First-principles data

Crystal	Space group	System	Functional	Remark	Result
an O vacancy near the interface of orthorhombic Hf0.5Zr0.5O2(100) on amorphous Al2O3	-	0.1 Å into the amorphous Al2O3 from interface 2, at a site bonded to 2 Al + 1 Hf + 1 Zr, Fermi level at the VBM of orthorhombic Hf0.5Zr0.5O2, against O2 molecules	HSE	one site in one model; a broken-symmetry spin state; not checked against measurements	E_form(q = -2) 16.11 eV
reaction Si2H6* → 2 SiH3* on Si-terminated PtSi(011) (axes b < a < c) precovered with 17.7 Pt per nm²	-	1.58 nm² cell	RPBE//rev-vdW-DF2	only an estimate, as no saddle converged; a reactant or product has no intact minimum; it binds differently on the clean surface	difference in gas-referenced transition-state energy between the covered and clean surfaces (covered − clean) -0.19 eV
non-crystalline In–Ga–Zn oxide with [In]:[Ga]:[Zn] = 5:1:6	-	In atom (neighbours O at 2.00, 2.06, 2.08 and 2.09 Å; nearest metal Zn at 3.03 Å; 2.82 Å from the defect) at an O vacancy with one H 3.5 Å away (charge 0; as H on metal; the missing O was bonded to 3 In; the metals nearest to the vacant site are In at 2.0 Å, In at 2.3 Å, In at 2.5 Å, In at 2.8 Å and Zn at 3.4 Å)	HSE06 on r2SCAN geometries	not checked against measurements; a learned potential made the glass; it may ionize in a larger cell; this method's Ga and In couplings were 30 to 70% too small in two measured radicals; the isotropic part lacks core polarization; this form is never the stable one in HSE06	isotropic part of the ¹¹⁵In hyperfine tensor 48.4 MHz; ¹¹⁵In hyperfine coupling tensor principal component (smallest in magnitude) 44.3 MHz; principal value of A(¹¹⁵In) with the second-largest magnitude 45.1 MHz; largest-magnitude principal value of the ¹¹⁵In hyperfine tensor 55.8 MHz
a-GaZnO (Ga:Zn = 5:1)	-	H atom (of a hydroxyl; nearest O at 1.001 and 1.61 Å; its O has Ga at 1.90 Å (which has 4 O), Ga at 2.01 Å (5 O)) at interstitial H (charge -1; as a hydroxyl; nearest metals Ga at 2.3 Å, Ga at 2.4 Å, Ga at 2.6 Å, Zn at 2.7 Å and Ga at 3.1 Å)	LAK on r2SCAN geometries	such values missed their lab check, which had only other elements; a learned potential made the glass; metals trap two of the electrons	²H quadrupole coupling constant C_Q 0.183 MHz; quadrupolar asymmetry parameter ηQ 0.11
amorphous Ga-Zn oxide (Ga:Zn = 1:1)	-	Ga atom (bonded to 4 O; 2.99 Å from the defect) at an O vacancy with one H 2.2 Å away (charge -1; as H on metal; the missing O was bonded to 2 Ga and 2 Zn; the metals nearest to the vacant site are Ga at 1.4 Å, Ga at 1.6 Å, Zn at 2.1 Å, Zn at 2.6 Å and Zn at 2.7 Å)	r²SCAN	such values missed their lab check; a learned potential made the glass; metals trap two of the electrons	nuclear quadrupole coupling constant C_Q of ⁷¹Ga -18.2 MHz; quadrupolar asymmetry parameter ηQ 0.48
Si0.5Ge0.5(100)-(2×1), with one F on each dimer atom	-	etch step (*Ge)(*Si)(*SiF)GeF + HF(g) → (*Ge)(*SiF)GeF2 + *SiH (HF breaking the Ge-Si back bond), at the Ge that starts bonded to F at 1.75, Si at 2.40, Si at 2.47 and Ge at 2.44 Å, whose 2.40 Å bond breaks, 1.22 nm² cell	transition-state theory on rev-vdW-DF2//r2SCAN+rVV10	r2SCAN+rVV10 missed its lab check on barriers; one random arrangement of the alloy	decadic logarithm of the barrier-crossing frequency per vacant site in s⁻¹ from the gas at 1 Torr and 25 °C -16.7; decadic logarithm of the barrier-crossing frequency per vacant site in s⁻¹ from the gas at 1 Torr and 250 °C -8.4; decadic logarithm of the barrier-crossing frequency per vacant site in s⁻¹ from the gas at 1 Torr and 600 °C -3.8; base-10 logarithm of the first-order rate constant in s⁻¹ for reaction of the adsorbed reactant at 25 °C -14.9; base-10 logarithm of the first-order rate constant in s⁻¹ for reaction of the adsorbed reactant at 250 °C -3.1; base-10 logarithm of the first-order rate constant in s⁻¹ for reaction of the adsorbed reactant at 600 °C 3.2
suspended 6-cation-layer-thick TiO2 membrane cut parallel to the (101) plane of anatase (I41/amd)	-	2×1 cell, bare, doped with 1 Mg for Ti and 1 O vacancy per 39 Å² cell, dopants in the middle layers	one-shot HSE06 on r2SCAN+rVV10 orbitals and geometries	not checked against measurements	solution energy (taking up rock-salt MgO and giving off rutile TiO2) 1.316 eV per Mg
rutile germanium dioxide	P42/mnm	Tc_Ge, charge +1, spin 1, about C2h symmetry, nucleus: Ge with 6 O at 1.87 to 1.95 Å, 3.48 Å from the atom with the most spin, mean of 2 alike	PBEsol on HSE06 geometries	the ground state is unsure	⁷³Ge quadrupolar coupling constant 17.5 MHz; local spin population from Voronoi analysis 0.005 electrons
amorphous In-Zn oxide (In:Zn = 2:1)	-	O atom (bonded to 2 In and 1 Zn; 2.91 Å from the defect) at an O vacancy holding one H (charge +1; as H on metal; the missing O was bonded to 3 In; nearest metals In at 2.1 Å, In at 2.2 Å, In at 2.5 Å, Zn at 3.1 Å and Zn at 3.1 Å)	LAK on r2SCAN geometries	such values missed their lab check; a learned potential made the glass	¹⁷O quadrupole coupling constant (C_Q) 2.86 MHz
the gas-phase protolysis Al(CH3O)2F + CH3OH → Al(CH3O)3 + HF	-	-	collision-limit rate theory on CCSD(T)//ωB97X-D3(BJ)	the same calculation in ωB97M-V missed its lab check on rates; no saddle was found, and the real rate may be far lower	log10 of an upper bound on the high-pressure-limit rate coefficient in cm³ molecule⁻¹ s⁻¹ at 100 °C -17.4; log10 of an upper bound on the high-pressure-limit rate coefficient in cm³ molecule⁻¹ s⁻¹ at 200 °C -16.0; log10 of an upper bound on the high-pressure-limit rate coefficient in cm³ molecule⁻¹ s⁻¹ at 300 °C -15.1; log10 of an upper bound on the high-pressure-limit rate coefficient in cm³ molecule⁻¹ s⁻¹ at 400 °C -14.5
a-GaZnO (Ga:Zn = 1:2)	-	Zn atom (bonded to 4 O; 3.78 Å from the defect) at an O vacancy (charge 0; the missing O was bonded to 1 Ga and 3 Zn; nearest metals Zn at 1.4 Å, Zn at 1.8 Å, Zn at 1.8 Å, Ga at 3.2 Å and Zn at 3.2 Å)	r²SCAN	such values missed their lab check; a learned potential made the glass; includes a lasting rearrangement of the glass	⁶⁷Zn quadrupole coupling C_Q (eQV_zz/h) 9.7 MHz; quadrupolar asymmetry parameter ηQ 0.88
As substituting for Si at the coincidence interface of tetragonal MoSi2(110) with bilayer graphene	-	one solute atom per 0.71 nm², matched at 4:13 surface cells, rotated by 13.9°, graphene strained by 2.1% and 1.8%	rev-vdW-DF2	not checked against measurements; an idealized interface, with no sites tried inside the graphene	energy change on moving the solute from a substitutional site in bulk MoSi2 to the most stable segregation site -0.86 eV